With PET-OMAD-S (machine-learned potential), we obtain for rhombohedral Ba₂CuSi [R3m] (remark: without LO-TO splitting) an ω_max(Γ) of 251 1/cm.

Calculations on tetragonal AgIn₃P₂Se₂ [P4̄m2] with PBEsol (remark: doubtful: two programs disagree under PBEsol) yield a c-axis lattice thermal conductivity at 300 K of 1.466 W/(m·K).

Calculations on tetragonal V₂MoAu [P4/mmm] with PBEsol yield a volume of 14.5 Å³/atom.

Calculations on tetragonal HfTiRuN₃ [I4mm] with r²SCAN+SOC yield an E_form of -1.17 eV per atom.